Simulation summary

[HISS] Si0.75Ge0.25(001)/SiO2 interface with Si0.75Ge0.25 pseudomorphically strained to Si, Si dangling bond (backed by two Si and one Ge, a model of the Pb1 centre) near the interface, 1.0 Å into the Si0.75Ge0.25 from interface 1, total charge 0, reaction: Si-H + HCl → Si-Cl + H2 (remark: one path at one site in one model; not checked against measurements): barrier for the forward reaction = 1.34 eV, barrier height for the reverse reaction = 1.04 eV, ΔE_rxn = 0.30 eV
[RPBE] vacant O site near the interface of SiO2 on both polar faces of Al0.25Ga0.75N, 5.9 Å into the amorphous SiO2 from interface 1, the metal face, (0001), of Al0.25Ga0.75N against SiO2, total charge 0, reaction: among the atoms of Si-Si + a free H atom, a step that forms Si-H (remark: one path at one site in one model; a more direct path may be much lower; the start was held apart, and is no minimum; a doubtful saddle; no saddle lies above both ends; not checked against measurements): barrier for the forward reaction = 0.00 eV
[HSE06+D3(BJ)] •O=Al2 center near the interface of a-Al2O3 with single-layer MoS2, 1.6 Å into the amorphous Al2O3 from interface 1, total charge 0, reaction: O-H + H′2 → O-H′ + HH′ (remark: one path at one site in one model; an end point may not be fully relaxed; the path dips below its start; not checked against measurements): barrier for the forward reaction = 1.57 eV, ΔE_rxn = 0.00 eV
[r2SCAN meta-GGA] Si₂Ge≡Si• centre near the interface of SiO2 on Si0.5Ge0.5(001) pseudomorphically strained to Si, 0.8 Å into the Si0.5Ge0.5 from interface 2, total charge 0, reaction: Si-H + HF → Si-F + H2 (remark: one path at one site in one model; the reactants have a lower arrangement; not checked against measurements): barrier for the forward reaction = 1.40 eV, ΔE_rxn = -0.34 eV
[r2SCAN meta-GGA] interfacial Si dangling bond (O₂Si back-bonds) at the Si(001)/SiO2 interface, structural model 2, 0.9 Å into the amorphous SiO2 from interface 1, total charge 0, reaction: Si-F → bare Si + F in a nearby bond (remark: one path at one site in one model; a route with other bond changes is lower; more than one step, with one saddle converged; not checked against measurements): barrier for the forward reaction = 3.12 eV
[RPBE] a C dangling bond (backed by three Si) near the interface of SiO2 on the polar faces of 4H-SiC, 0.8 Å into the 4H-SiC from interface 2, the C face, (000-1), of 4H-SiC against SiO2, total charge 0, reaction: C-H → bare C + H on a nearby anion (remark: one path at one site in one model; the same calculation in HSE06 missed its lab check): barrier for the forward reaction = 2.51 eV
[RPBE] near-interface N dangling bond back-bonded to three Ga atoms in Al2O3/Al0.25Ga0.75N(0001), 1.0 Å into the Al0.25Ga0.75N from interface 2, the N face, (000-1), of Al0.25Ga0.75N against Al2O3, total charge 0, reaction: N-H → bare N + H on a nearby anion (remark: one path at one site in one model; not checked against measurements): barrier for the forward reaction = 1.76 eV, barrier height for the reverse reaction = 0.02 eV, ΔE_rxn = 1.74 eV
[HISS] vacant O site near the interface of SiO2 on both polar faces of GaN, 3.0 Å into the amorphous SiO2 from interface 1, the Ga face, (0001), of GaN against SiO2, total charge 0, reaction: among the atoms of Si-Si + HF, a step that breaks Ga-F, Si-Si and O-H and forms Ga-H, Si-F and Si-F (remark: one path at one site in one model; a more direct path may be much lower; more than one step, with one saddle converged; not checked against measurements): barrier for the forward reaction = 1.55 eV, barrier height for the reverse reaction = 2.79 eV
[RPBE] missing O atom near the interface of amorphous ZrO2 with amorphous Al2O3, 0.6 Å into the amorphous ZrO2 from interface 1, total charge 0, reaction: the O vacancy + H2 → 2 H on its cations (remark: one path at one site in one model; the H2 is bound to the site; an end point may not be fully relaxed; the start is hardly a minimum; the climb out of an intermediate well exceeds this barrier; more than one step, with one saddle converged; not checked against measurements): barrier for the forward reaction = 0.03 eV
[r2SCAN meta-GGA] Ge dangling bond back-bonded to three Ge atoms near the GeO2/Ge(001) interface, 1.5 Å into the Ge from interface 2, total charge 0, reaction: Ge• + H2O → Ge-OH + H (remark: one path at one site in one model; more than one step, with one saddle converged; not checked against measurements): barrier for the forward reaction = 1.64 eV
[HISS] intact Al–O bond close to the Al2O3/In0.5Ga0.5As(001) interface with As termination, 1.0 Å into the amorphous Al2O3 from interface 1, the upper As-terminated (001) face of In0.5Ga0.5As against Al2O3, total charge 0, reaction: Al-O + HCl → Al-Cl + H-O (remark: one path at one site in one model; the bonds that change differ from those named; an end point may not be fully relaxed; more than one step, with one saddle converged; the path dips below its start; not checked against measurements): barrier for the forward reaction = 1.63 eV
[RPBE] O-vacancy defect near the SiO2/Si0.25Ge0.75(001) interface, Si0.25Ge0.75 strain-free, 0.1 Å into the Si0.25Ge0.75 from interface 1, total charge 0, reaction: Si-Si + H2 → Si-H + H-Si (remark: one path at one site in one model; may include a change elsewhere in the stack; the reactants have a lower arrangement; not checked against measurements): barrier for the forward reaction = 2.13 eV, ΔE_rxn = 0.32 eV
[r2SCAN meta-GGA] an O vacancy near the interface of amorphous La2O3 on amorphous SiO2, 1.2 Å into the amorphous SiO2 from interface 1, total charge 0, reaction: Si-Si + a free H atom → Si• + H-Si, or a bridge of H (remark: one path at one site in one model; may include a change elsewhere in the stack; the start is hardly a minimum; not checked against measurements): barrier for the forward reaction = 0.01 eV, ΔE_rxn = -1.26 eV